HSE06+rVV10 on r²SCAN+rVV10 geometries gives one Na atom on free-standing graphene with a single C vacancy, at 2% biaxial tension (remark: the same calculation in r2SCAN+rVV10 missed its lab check) an energy relative to an adatom on the pristine sheet at its deepest site of -1.34 eV.